1. KCaHfNbO6 (F-43m): DFT (PBEsol) energy of formation -3.0 eV per atom
2. SiCO4 (P21, no. 4): SevenNet-0 (machine-learned potential) bulk modulus 54 GPa
3. NbW2MoS8 (Imm2, no. 44), -4.5% uniaxial deformation along [001], cell otherwise fixed: GFN1-xTB (tight binding) (remark: doubtful: the average over energy may be far from the value at the Fermi level itself, and can even change the other way) density of states within about 0.4 eV of the Fermi level 0.361 states/eV per atom
4. defect chalcopyrite HgGa2S4 (I-4): SCAN hole mass (harmonic mean over directions) 0.415 m_e
5. MgCdHF3 (Cmcm), +1% biaxial strain in the (001) plane: AM05 calculated smallest direct gap 4.462 eV
6. Y2MnFeO6 (P4/mmm): DFT (PBE) volume 11 Å³ per atom
7. MgZnCl4 (C2/m, no. 12), (100) plane strained biaxially by -1.6%: DFT-LDA calculated band gap 4.2 eV
8. Al6PAs3Sb2 (Cm), at 8 GPa: DFT (PBE) volume 23 Å³ per atom
9. InGa3Se4 (P3m1), -2.4% uniaxial strain along [11-20]: HSE06+D3(BJ) calculated smallest direct gap 1.584 eV
10. RbSbF6 (R-3, no. 148), (10-10) plane strained biaxially by -1.2%: GW (G₀W₀@PBEsol) calculated smallest direct gap 9.498 eV
11. SnGe4Si7 (Cm, no. 8), uniaxial strain ∥ [010]: +2.25%: mBJ hole mass (harmonic mean over directions) 0.210 m_e
12. GaTaO4 (P3121, no. 152): HSE06@PBE calculated smallest direct gap 6.528 eV
13. ScAlN2 (Pna21, no. 33): PET-OMat-S (machine-learned potential) energy of formation -1.6 eV per atom
14. Pt3Cd7 (Im-3m, no. 229): DFT (PBEsol) calculated band gap 0.0 eV
15. Al2AsSb (R3m, no. 160), uniaxial strain ∥ [0001]: -1.5%: PBEsol+D3(BJ) calculated band gap 0.4 eV
16. In3Al2P5 (R3m, no. 160), ε_biax = +2.4% in the (0001) plane, all other strains zero: DFT-LDA hole mass (harmonic mean over directions) 0.175 m_e